DFT results

## monoclinic HfO2(001) after amination to coverages of 3.8 nm⁻² bridging NH2 and 3.8 nm⁻² bridging OH, MoF6 adsorbed, at a gas pressure of 10 Pa, in a 1.06 nm² simulation cell
transition-state theory on ωB97M-V//r2SCAN+rVV10 results
remark: not checked against measurements; includes a surface proton's move; the slab has a lower form
log₁₀ of the equilibrium fractional surface coverage of the undissociated molecule at 250 °C, reactions excluded: -0.4

## clean TiN (100) facet, Mo(CO)6 adsorbed on a full inhibitor layer of 1,2,4-triazole (bound by triazole → C2H2N3* + ½ H2; 5.6 per nm²), at a gas pressure of 10 Pa, in a 1.78 nm² simulation cell
transition-state theory on optB88-vdW//r2SCAN+rVV10 results
remark: not checked against measurements; with estimated vibrations
log₁₀ of the equilibrium fractional surface coverage of the undissociated molecule at 250 °C, reactions excluded: -6.2